First-principles data

When Sc2GaCu3O6 (C2/m) is calculated with PBEsol0 (remark: doubtful: it includes the strain energy of another functional's geometry), the ΔH_mix relative to ScCuO2 (R-3m) and GaCuO2 (R-3m) is 27.41 meV atom⁻¹.